{"compound": "an O vacancy with added NH near the interface of amorphous Al2O3 on amorphous InGaZnO4", "system": "0.4 Å into the amorphous Al2O3 from interface 2", "method": "hybrid DFT (HSE06)", "remark": "one site in one model", "net spin moment (charge state 0) [μB]": 0.00}
{"compound": "interstitial H near the interface of SiO2 on Si(001) under 1.5% biaxial compression", "system": "8.3 Å into the Si from interface 1, bonded to 2 Si at charge +1, bonded to 1 Si at charge -1", "method": "hybrid DFT (HSE06)", "remark": "one site in one model", "net spin moment (charge state -1) [μB]": 0.00, "length of the H atom's shortest bond, to Si (charge state -1) [Å]": 1.704, "intrinsic atomic orbital (IAO) charge of the H atom (charge state -1) [e]": -0.25}
{"compound": "O vacancy plus added NH near the interface between amorphous SiO₂ and the amorphous InGaZnO₄ beneath it", "system": "6.4 Å into the amorphous InGaZnO4 from interface 1", "method": "hybrid DFT (HSE06)", "remark": "one site in one model", "net spin moment (charge state +1) [μB]": 1, "largest Hirshfeld spin of one atom, on N (charge state +1) [μB]": 0.79}
{"compound": "substitutional silicon defect (Si_C) near the SiO₂-on-SiC interface (4H polytype, (112̄0) plane)", "system": "0.3 Å into the 4H-SiC from interface 2, at a site bonded to 1 O + 3 Si", "method": "hybrid DFT (HSE06)", "remark": "one site in one model", "net spin moment (charge state +1) [μB]": 1, "length of the Si atom's shortest bond, to O (charge state +1) [Å]": 1.638, "intrinsic atomic orbital (IAO) charge of the Si atom (charge state +1) [e]": 0.67, "largest Hirshfeld spin of one atom, on Si (charge state +1) [μB]": 0.28}
{"compound": "O_i near the a-Al₂O₃/a-InGaZn₄O₇ interface", "system": "7.0 Å into the amorphous InGaZn4O7 from interface 2, bonded to 1 In + 3 Zn at charge +2, bonded to 1 Ga + 2 In + 1 Zn at charge -2", "method": "hybrid DFT (HSE06)", "remark": "one site in one model; the defect moves or rebonds away from this site", "net spin moment (charge state -2) [μB]": 0.00, "length of the O atom's shortest bond, to Zn (charge state -2) [Å]": 1.973, "intrinsic atomic orbital (IAO) charge of the O atom (charge state -2) [e]": -0.96}
{"compound": "Hf-substitutional Nb in freestanding ML 1T-HfSe₂", "method": "hybrid DFT (HSE06)", "remark": "such sites, shapes and spins missed their lab check", "net spin moment (charge -1) [μB]": 2, "distance from the Nb atom to its nearest neighbour, Se (charge -1) [Å]": 2.67, "Bader charge of the Nb atom (charge -1) [e]": 1.55, "net spin moment (charge -2) [μB]": 3, "distance from the Nb atom to its nearest neighbour, Se (charge -2) [Å]": 2.71, "Bader charge of the Nb atom (charge -2) [e]": 1.40}
{"compound": "CH on Se's site in free-standing monolayer 2H-MoSe2", "method": "hybrid DFT (HSE06)", "remark": "such sites, shapes and spins missed their lab check", "net spin moment (charge 0) [μB]": 1, "net spin moment (charge -1) [μB]": 0.0}
{"compound": "an adatom of O on the Se face on free-standing monolayer MoSSe (Janus 2H)", "method": "hybrid DFT (HSE06)", "remark": "such sites, shapes and spins missed their lab check", "net spin moment (charge 0) [μB]": 0.0, "distance from the O atom to its nearest neighbour, Se (charge 0) [Å]": 1.64, "height of the O atom above the sheet's outer atomic plane (charge 0) [Å]": 1.50, "Bader charge of the O atom (charge 0) [e]": -0.99, "net spin moment (charge -1) [μB]": 1, "distance from the O atom to its nearest neighbour, Se (charge -1) [Å]": 1.69}
{"compound": "S-substitutional Cl in freestanding ML 1T-ZrS₂", "method": "hybrid DFT (HSE06)", "remark": "a carrier spreads over the cell; such sites, shapes and spins missed their lab check", "net spin moment (charge 0) [μB]": 1, "distance from the Cl atom to its nearest neighbour, Zr (charge 0) [Å]": 2.73, "Bader charge of the Cl atom (charge 0) [e]": -0.73}
{"compound": "O vacancy with added F near the Al₂O₃/Si(001) interface", "system": "0.2 Å into the amorphous Al2O3 from interface 1, the upper (001) face of Si against Al2O3", "method": "hybrid DFT (HSE06)", "remark": "one site in one model", "net spin moment (charge state -1) [μB]": 0.00, "length of the F atom's shortest bond, to Al (charge state -1) [Å]": 1.782, "intrinsic atomic orbital (IAO) charge of the F atom (charge state -1) [e]": -0.58}
{"compound": "Zn_W in free-standing monolayer 2H-WS₂", "method": "hybrid DFT (HSE06)", "remark": "the spin is unsure; such sites, shapes and spins missed their lab check", "net spin moment (charge -1) [μB]": 3}
{"compound": "near-interfacial V_Si center in a Si₄O₅N₂-on-Si(001) stack", "system": "5.0 Å into the Si from interface 2, at a site bonded to 4 Si", "method": "hybrid DFT (HSE06)", "remark": "one site in one model; the defect moves or rebonds away from this site", "net spin moment (charge state -1) [μB]": 1, "shortest distance across the vacancy, Si-Si (charge state -1) [Å]": 2.34, "largest Hirshfeld spin of one atom, on Si (charge state -1) [μB]": 0.23}
{"compound": "vacant Ti site in freestanding monolayer TiS₃", "method": "hybrid DFT (HSE06)", "remark": "the same atoms are lower as another defect; such sites, shapes and spins missed their lab check", "net spin moment (charge 0) [μB]": 0.0, "net spin moment (charge -1) [μB]": 1}
{"compound": "N vacancy with added F near the Si₃N₄/Si(001) interface", "system": "0.1 Å into the Si from interface 1", "method": "hybrid DFT (HSE06)", "remark": "one site in one model", "net spin moment (charge state +2) [μB]": 0.00, "length of the F atom's shortest bond, to Si (charge state +2) [Å]": 1.658, "intrinsic atomic orbital (IAO) charge of the F atom (charge state +2) [e]": -0.54}
{"compound": "single P atom on freestanding pristine 1L h-BN", "system": "at the transition state for passing through", "method": "rev-vdW-DF2 on r²SCAN+rVV10 geometries", "remark": "bonds of the sheet break open; the guest pulls one of the sheet's atoms from its place", "net spin moment [μB]": 1}
{"compound": "H_i near the a-HfO₂/a-In₃GaZn₂O₈ interface", "system": "6.3 Å into the amorphous In3GaZn2O8 from interface 1, bonded to 1 O at charge +1, bonded to 2 In at charge -1", "method": "hybrid DFT (HSE06)", "remark": "one site in one model", "net spin moment (charge state 0) [μB]": 1, "length of the H atom's shortest bond, to Zn (charge state 0) [Å]": 1.92, "intrinsic atomic orbital (IAO) charge of the H atom (charge state 0) [e]": -0.04, "largest Hirshfeld spin of one atom, on H (charge state 0) [μB]": 0.47}